The recoil ejection of TiCl from the surface of clean TiN(100) surface after addition of 8.4 Cl/nm² (kick along the outward normal to the group TiCl as a whole, which has 5 Ti-N bonds to the surface and whose Ti lies 2.21 Å below the highest atom, 0.71 nm² cell at 0 K) was studied in r2SCAN meta-GGA, where its mean length of its Ti–N bonds with the surface prior to the kick equals 2.16 Å, its Ti-Cl bond distance internal to the group, pre-kick equals 2.21 Å, its summed Bader atomic charges of the moiety before the momentum kick equals 1.44 e, its pre-kick Bader charge of the kicked Ti equals 1.93 e and its mean Bader charge on the bonded N neighbors before the kick equals -1.64 e.